First-principles data

Q: What does PBEsol give for a (10-10) slab of Hf₃S₃Sb₂ (P-62m, No. 189) (film thickness 12.5 Å)?
A: The E_surf is 1.3 J m⁻².